Simulation summary

At the r2SCAN level, the (010) facet of Co₇Fe₃ (C2/m, No. 12) shows an E_vac − EF of 4.83 eV. At the r2SCAN+U with independent particles and HSE06's gap, at 589 nm level, CoBaO₂ (P3₁21, No. 152) (gap: HSE06, wavelength: 589, thickness: 500) shows a refractive index at 589 nm (for photon energies below the direct gap) of 2.03 and a Δn at 589 nm (for hν < direct Eg) of 0.002. According to HSE06, FeSi-type OsSi has a bulk modulus K at the HSE06 level of 247 GPa, a shear modulus (HSE06) of 105 GPa and an elastic modulus E at the HSE06 level of 276 GPa. At the G0W0 from HSE06 with spin-orbit coupling level, Sn5Se7 (C2/m) shows a signed inversion gap at the G0W0 level (negative when bands are inverted) of 0.96 eV and an energy margin of the class assignment at the G0W0 level of 0.96 eV. According to r2SCAN, the (110) surface of MnCo (Pm-3m) has an E_vac − EF of 4.35 eV. At the r2SCAN level, Co₂CaAs₂ (I4/mmm, No. 139) shows a net magnetic moment μ of 0.33 μ_B/atom. According to r2SCAN, the (111) facet of A15 IrV₃ (Pm3̄n, No. 223) has an E_vac − EF of 4.05 eV. At the r2SCAN+rVV10 level, Nowotny–Juza ZnLiP shows an incompressibility of 72 GPa. At the r2SCAN level, Li6Pd2Si (R-3m) shows a ρ_calc of 3.80 g/cm^3, an energy above the convex hull of competing phases of 22 meV atom⁻¹, a cohesion energy of 2.86 eV/atom and an electronic density of states at the Fermi level N(EF) of 0.21 per eV per atom. At the r2SCAN level, the (301) facet of perovskite TiGdO₃ shows a surface energy γ of 1.47 J/m². According to r2SCAN+U, VWO4 (Pbcn) has a net magnetic moment μ of 0.50 μ_B/atom. According to r2SCANh, ZnMg₂O₃ (P3̄m1, No. 164) has a net magnetic moment μ of 0.00 μ_B/atom. At the G0W0 with spin-orbit coupling level, As2S5 (Fdd2) shows a computed VBM–CBM gap of 3.47 eV. Experiment gives As2S5 (amorphous) an optical gap of 2.2 eV (optical absorption edge). According to PBEsol+DMFT at 600 K, paramagnetic, Nb₄O₅ (P4₂/nmc, No. 137) has a mass enhancement m*/m from DFT+DMFT of 1.14, a γ per formula unit (DMFT) of 4.9 mJ/(mol K²), a DMFT local moment μ_loc (instantaneous) of 1.577 μ_B, a local magnetic moment at long times in dynamical mean-field theory of 0.08 μ_B and a DMFT-calculated electronic gap of the paramagnet of 0.0 eV. According to r2SCAN, B35 FeGe has a magnetization μ_0M (r2SCAN) of 0.00 T. At the r2SCAN+rVV10 level, TlAgCdTe3 (Cm) shows a ρ_calc of 6.44 g/cm^3, an energy above the convex hull of competing phases of 56 meV atom⁻¹, a cohesion energy of 2.61 eV/atom and an electronic density of states at the Fermi level N(EF) of 0.01 per eV per atom.